Computed values

Crystal & System & Theory & Remark & Size of the quadrupole coupling C_Q of ¹⁷O (mean over the 6 sites where it's bonded to 1 In, 1 Ga and 1 Zn) [MHz] & Average absolute ¹⁷O quadrupole coupling constant C_Q for the 5 sites where O is bonded to 1 In and 2 Zn [MHz] \\
\hline
amorphous InGaZnO4 (cooled at 270 K/ps) & hydroxyl's O at interstitial H (charge +1) & LAK on r²SCAN geometries & such values missed their lab check; a learned potential made the glass; some sites include a lasting rearrangement of the glass & 5.35 & 5.62 \\